Task: estimate the optB88-vdW//rev-vdW-DF2 result for the reaction WF2* → WF* + F* on W(110) (remark: this method puts whole depositions too far uphill).
Answer: ΔE_rxn (species adsorbed separately) 0.23 eV

Q: What does DFT-r2SCAN give for gold diffusion by exchange with a vacancy in tantalum disilicide [P6222] (Ta-site substitutional–vacancy pair, vacancy also on the Ta site) (remark: not checked against measurements; an upper bound; activation energies built on it missed their lab check)?
A: The Em along [010] is 5.48 eV, the upper bound on the migration barrier within the (100) plane is 5.55 eV, the upper bound on the migration barrier for three-dimensional diffusion is 5.64 eV and the maximum saddle-point energy of the dopant-moving jumps, with the lowest dopant–vacancy pair as zero is 4.36 eV.

Q: What does transition-state theory on ωB97M-V//r²SCAN+rVV10 give for MoO2Cl2 adsorbed on a full inhibitor layer of CF3COOH (bound by CF3COOH + OH* → C2O2F3* + H2O; 3.4 per nm²), less one molecule per cell, on amorphous SiO2 with 4.1 OH per nm² (1.45 nm² cell) (remark: not checked against measurements; one patch of a glass that a learned potential made; the slab has a lower form; with estimated vibrations)?
A: The Arrhenius activation energy Ea,des for desorption of the intact molecule, T = 400 °C is 0.61 eV, the log10 k_des (k_des in s⁻¹) for desorption of the intact molecule at 250 °C is 10.5, the log10 k_des (k_des in s⁻¹) for desorption of the intact molecule at 400 °C is 11.8 and the log10 k_des (k_des in s⁻¹) for desorption of the intact molecule at 550 °C is 12.7.

Q: What does PBEsol on r²SCAN geometries give for the model's 47 W atoms bonded to 14 W in the electrode in a stack of W(110)/a-SiO2/W(110) stack with 1.8 extra O atoms per nm² (remark: atoms' shifts narrowly missed their lab check; one small model of the interface; the stack has a lower, rebuilt form)?
A: The avg. W 4f ΔBE (initial state, vs. electrode-interior avg.) is -0.01 eV, the lower end of the range of initial-state W 4f XPS shifts relative to the mean line within the electrode is -0.06 eV and the maximum initial-state W 4f binding energy minus the mean value inside the electrode is 0.06 eV.

Task: estimate the r²SCAN ΔSCF result for a vacancy of O in InGaZnO4 [P2/m] (Ga and Zn ordered in rows, charge +2, on the O site with 1 Ga at 1.94 Å and 3 In at 2.21 to 2.23 Å, atom: O with 2 Ga at 1.89 to 1.90 Å and 2 Zn at 2.06 Å, 4.1 Å from the defect) (remark: such values missed their lab check).
Answer: O 1s core-level shift relative to the same site in the perfect crystal 1.50 eV, O 1s core-level shift with respect to the site-averaged pristine bulk value 1.58 eV, initial-state term of ΔEB(O 1s) (defective minus perfect crystal, same site) 1.47 eV and screening contribution to the O 1s binding-energy shift with respect to the corresponding site in the pristine crystal 0.03 eV

Q: What does RPBE ΔSCF on r²SCAN+rVV10 geometries give for an O atom (in CO; bonded to C) of reacted tricarbonyl(2,3-dimethylbutadiene)ruthenium (split into C8H10O2Ru (on Al and Ru) and CO (on Ru)) on clean RuAl(110) surface (adsorbate coverage of 1.00 per nm²) (remark: its lab check passed, but had no case like this; other products may be lower)?
A: The binding energy Eb of the oxygen 1s level with respect to the Fermi energy after calibration to one experimental line is 530.69 eV.

Task: estimate the r²SCAN+rVV10 result for the reaction Ga* + 3 F* + Zn(C2H5)2(g) → Ga vacancy + GaF2(C2H5)(g) + ZnF(C2H5)(g) at a top Ga atom (originally bonded to 3 F and 2 O) on fluorinated (010)-oriented beta-phase Ga2O3, fluorine areal density 11.6×10¹⁴ cm⁻² (in-plane supercell area: 1.37 nm2) (remark: this method missed its lab check on which materials etch; the surface is metastable, as it has a lower form).
Answer: energy of the overall reaction per atom removed 4.24 eV

Task: estimate the DFT-PBEsol result for the V_Al–W_Al complex in aluminium (at the global minimum of its migration energy profile) (remark: this method missed its lab check).
Answer: Ω_rel -11.1 Å³

Task: estimate the transition-state theory on optB88-vdW//r²SCAN+rVV10 result for the reaction Hf(NMe2)4 → C8H23HfN4* + H* (by C-H scission; Hf(NMe2)4 = tetrakis(dimethylamido)hafnium) at a full inhibitor layer of CF3COOH (bound by CF3COOH → C2O2F3* + ½ H2; 6.1 per nm²) on clean (111) surface of copper (1.48 nm² slab cell, gas phase at 10 Pa) (remark: not checked against measurements; a higher saddle may lie on the way; a surface atom is drawn up, over an unknown barrier; an unconfirmed saddle; the inhibitors move aside, over an unknown barrier; with estimated vibrations).
Answer: base-10 logarithm of the reactive sticking coefficient, 250 °C -26.7

Q: What does PBE0-D3(BJ)//ωB97X-D3(BJ) give for the ligand-exchange pathway from RhCl(CO)2 + AlH3 to RhH(CO)2 + AlH2Cl in the gas phase (remark: not checked against measurements)?
A: The ΔHTS (298 K, singlet, step 2 of 2, vs. separated reactants) is -206.3 kJ mol⁻¹.

Q: What does r²SCAN on r²SCAN+rVV10 geometries give for the reaction Hf-O + NH3 → Hf-NH2 + H-O of one molecule with one Hf-O bond in amorphous HfO2 (at one 1.92 Å bond picked for a low transition state and for a low product, with the attacked Hf bonded to 7 O, and the leaving O to 2 Hf at an angle of 113° to the bond) (remark: the same calculation in r2SCAN+rVV10 missed its lab check on reaction energies; a learned potential made the glass; other bonds change too; the search is unsure in glasses with a metal; the attacked bond doesn't fully break)?
A: The energy of the product minus that of the free molecule plus the empty glass is -0.10 eV.

Task: estimate the DFT-r2SCAN result for polar orthorhombic (Pca21) HfO2 with Be on 3.12% of the cation sites and compensating vacancies on 1.56% of the O sites (stress-free, one quasi-random Hf31BeO63 cell) (remark: not checked against measurements).
Answer: BH 204 GPa and GH 108 GPa

Task: estimate the optB88-vdW//rev-vdW-DF2 result for CoH adsorbed on the Co/Si-terminated CoSi(100) surface (remark: the same calculation in rev-vdW-DF2 missed its lab check).
Answer: ΔEf vs. Co(s) and H2(g) 0.47 eV

Q: What does scalar-relativistic LDA give for a single gas-phase pair of neutral Nb and Cs atoms (state: lowest found, energy reference: free atoms) (remark: not checked against measurements)?
A: The V(r = 2.4 Å) is -0.535 eV, the V(r = 2.6 Å) is -1.156 eV and the V(r = 2.8 Å) is -1.372 eV.

Task: estimate the transition-state theory on rev-vdW-DF2//r²SCAN+rVV10 result for the reaction [C2H5O]* + Mo(CO)6 → [C2H5O]Mo(CO)5* + CO at a full inhibitor layer of ethanol (bound by EtOH + OH* → C2H5O* + H2O; 5.4 per nm²) on a-Al2O3 with a surface OH coverage of 7.2 per nm² (1.11 nm² slab cell, gas phase at 10 Pa) (remark: not checked against measurements; one patch of a glass that a learned potential made; the slab has a lower form; with estimated vibrations).
Answer: Arrhenius activation energy at 250 °C, relative to the adsorbed state 1.91 eV, log10(k/s⁻¹) from the adsorbed state at 250 °C -6.1, lg(k_rev/s⁻¹), T = 250 °C 12.3 and base-10 logarithm of the reactive sticking coefficient, 250 °C -19.0

Q: What does ωB97M-V/C-PCM//B3LYP-D4 give for Si-H scission by HF2⁻ (aq., Si(GeH3)2(OH)-H cluster for SiGe) (1 M etchant, 3 more waters treated explicitly, associative channel) (remark: this method missed its lab check)?
A: The activation free energy at 25 °C (largest rise from the reactants or any earlier minimum) is 73.9 kJ mol⁻¹ and the per-bond log10 TST rate (rate in s⁻¹) for 1 M etchant at T = 25 °C is -0.2.

Q: What does rev-vdW-DF2 give for *COH → *CO + *H over Ru(10-15)?
A: The O-H bond length in the transition state (breaking bond) is 1.26 angstrom, the modulus of the imaginary harmonic frequency of the transition structure on a rigid slab is 1336 cm-1, the q_Bader(ads) at the TS is -0.56 e and the ZPE(TS) − ZPE(reactant state) is -0.17 eV.

Q: What does ωB97M-V/SMD//B3LYP-D4 with no outer waters give for the aqueous conversion of [Co(NO3)(OH)(H2O)4] (octahedral, quartet, ligand bound by 1 O) to [Co(NO3)(OH)(H2O)2] (trigonal bipyramidal, quartet, ligand bound by 2 O) (balanced by liquid water; ligand, in any protonation state: nitrate) (remark: not checked against measurements)?
A: The ΔG°(25 °C) is -2.6 kJ mol⁻¹.

Q: What does DFT-r2SCAN give for Pd at the coincidence interface of Cu(111) with Ru(0001) (one solute atom per 0.72 nm², matched at 13:12 surface cells, rotated by 16.1°, Ru strained by -2.7% and -2.7%) (remark: not checked against measurements; an idealized interface, with no sites tried inside the Ru)?
A: The E_seg at the most favorable segregation site, relative to a substitutional site in bulk Cu (negative if bound) is 0.03 eV.

Task: estimate the DFT-r2SCAN result for boron-doped wurtzite AlN (8.33% of cation sites) with dopants only in alternate basal planes (Al44B4N48 cell relaxed to zero stress, spatially uniform P reversal passing through the layered hexagonal configuration).
Answer: switched charge density along c divided by two (Ps) 138.9 μC cm⁻²

Q: What does HSE06 on r²SCAN+rVV10 geometries give for 4H hexagonal RbTaO3 (stress-free, space group C2221) (remark: not checked against measurements; the 4H hexagonal cell's phonons weren't tested)?
A: The computed VBM–CBM gap is 4.07 eV.

Q: What does DFT-PBEsol give for ZrO2, tetragonal, S.G. P42/nmc, 18.8% of cation sites occupied by Ce (fully relaxed Zr26Ce6O64 supercell, one special quasi-random structure) (remark: not checked against measurements)?
A: The computed VBM–CBM gap (counting any defect levels) is 2.26 eV.

Q: What does DFT-HSE06 give for Pb3AgZr5 [P63/mcm] (structure optimized with r2SCAN)?
A: The Sharvin conductance per unit area through the (0001) plane is 0.531 ×10¹⁵ S/m², the Sharvin conductance per unit area through the (10-10) plane is 0.203 ×10¹⁵ S/m², the Sharvin conductance per unit area through the (11-20) plane is 0.205 ×10¹⁵ S/m² and the Sharvin conductance per unit area through the (10-11) plane is 0.435 ×10¹⁵ S/m².

Q: What does DFT-r2SCAN give for the 16 O atoms (those within 4 Å of the defect) at an O vacancy holding two H (charge 0; as two H on metals; the missing O was bonded to 2 In and 2 Zn; nearest metals Zn at 2.1 Å, Zn at 2.2 Å, In at 2.2 Å, In at 2.5 Å and Zn at 3.5 Å) in amorphous mixed oxide of indium, gallium and zinc in the atomic proportions 1:1:2 (remark: not checked against measurements; a learned potential made the glass)?
A: The mean O 1s ΔBE (initial state, same atoms, defective minus defect-free) is 0.02 eV.

Task: estimate the DFT-r2SCAN result for RuYB2 [Pnma] (r²SCAN geometry, b < a < c setting).
Answer: Sharvin conductance per unit area through the (111) plane 0.355 ×10¹⁵ S/m²

Task: estimate the LAK + Boltzmann transport with a constant mean free path result for ZrOs [Pm-3m] (r2SCAN structure) (remark: the same calculation in r2SCAN missed its lab check).
Answer: 1/(e·abs(mean RH)) at 295 K 1.55 ×10²² cm⁻³ and Hall mobility at 295 K divided by the mean free path in nm 1.79 cm² V⁻¹ s⁻¹

Task: estimate the RPBE//r²SCAN+rVV10 result for the reaction Mo(NMe2)4 → Mo(NMe2)3* + NMe2* (Mo(NMe2)4 = tetrakis(dimethylamido)molybdenum) on clean (111) surface of platinum (1.07 nm² periodic slab model) (remark: r2SCAN+rVV10 missed its lab check on barriers; a higher saddle may lie on the way; crowded by its periodic images; its electronic state is in doubt; other bonds change too).
Answer: transition-state energy relative to the adsorbed state 0.44 eV and ΔETS (vs. separated reactants) 0.38 eV

Q: What does transition-state theory on ωB97M-V//r²SCAN+rVV10 give for ethanol adsorbed on amorphous MoO3 with 4.1 OH per nm² (a model of molybdenum's native oxide) (1.46 nm² cell, gas at 10 Pa) (remark: not checked against measurements; one patch of a glass that a learned potential made)?
A: The log10 of the equilibrium fractional coverage by the intact molecule at 250 °C, ignoring reactions is -3.8.

Task: estimate the optB88-vdW//rev-vdW-DF2 result for the reaction Al(N(CH3)2)(iPr-amd)* → Al(iPr-amd)* + N(CH3)2* on Al/Co-terminated CoAl(110) (iPr-amd: N,N'-diisopropylacetamidinate) (remark: this method puts whole depositions too far uphill).
Answer: ΔE_rxn (species adsorbed separately) 0.25 eV

Q: What does r²SCAN+rVV10 give for a 6-atom Ag cluster on θ-TaN(0001), with a full layer of NH in the places of the next N (lowest form found, unreacted with the surface) (remark: this method missed its lab check; a larger cell may hold a lower, longer shape; the program warned about an electronic state; the slab's magnetism may be an artefact; an idealized termination)?
A: The cluster binding energy per atom vs. separated adatoms on the surface (positive = bound) is 1.33 eV, the energy cost of splitting off one atom as an isolated adatom is 1.73 eV, the E_form per atom (vs. bulk metal) is 1.31 eV, the cohesive energy per atom of the adsorbed cluster, including its bonding to the surface, vs. free atoms (positive = bound) is 1.86 eV, the splitting energy into 4-atom + 2-atom adsorbed clusters is 1.83 eV and the splitting energy into 3-atom + 3-atom adsorbed clusters is 1.59 eV.

Task: estimate the transition-state theory on r²SCAN+rVV10 result for H2O adsorbed on a full inhibitor layer of ethanol (bound by EtOH + OH* → C2H5O* + H2O; 4.1 per nm²) on a-TiO2 with a surface OH coverage of 4.1 per nm² (1.46 nm² slab cell, gas phase at 10 Pa) (remark: this method missed its lab check on layers' densities and losses; one patch of a glass that a learned potential made).
Answer: log10 of the equilibrium fractional coverage by the intact molecule at 250 °C, ignoring reactions -4.5

Q: What does r²SCAN+rVV10 give for a 5-atom Ni cluster on Mo(110) (unreacted with the surface) (remark: this method missed its lab check)?
A: The energy of the heaped or upright form less the flat-lying form is 1.05 eV.